- hexagonal MnTaSe2Te2 in P-6m2, Ni(Mn) center, 1 out of 4: MACE-MPA-0 (machine-learned potential) (remark: not the ground state; doubtful: it includes the strain energy of another functional's geometry) energy of substitution 0.34 eV
- rhombohedral ZrSiC2 in R3m, neutral Zr(Si) center, vs. pure elements, 28 atoms/cell: LDA (remark: doubtful: it includes the strain energy of another functional's geometry) ΔE_f -0.44 eV
- monoclinic Ba2BiPbO6 in C2/m: PBE ΔH_f -1.75 eV atom⁻¹
- hexagonal Au2InGa2 (0001) in P6_3/mmc, 19.7 Å thick film: r²SCAN (remark: doubtful: it includes the strain energy of another functional's geometry) E_surf 0.77 J m-2
- trigonal Mg3SbBi in P3m1, neutral O(i) center, biaxial ε_∥ = -0.8% on (0001), 45 atoms/cell: HSE06 calculated largest spacing between adjacent energy levels near the Fermi level 0.806 eV, calculated energy of the lowest unoccupied state relative to the highest occupied state 0.806 eV
- Si4GeC3 in P-43m: PBE+D3 (remark: doubtful) density of states within about 0.4 eV of the Fermi energy 0.099 states/eV per atom
- GeP, sheet: PBEsol ionization energy 5.64 eV
- orthorhombic PtCu4 (001) in Immm, 6.5 Å thick film: PBE density of states within about 0.2 eV of the Fermi energy 0.431 states/eV per atom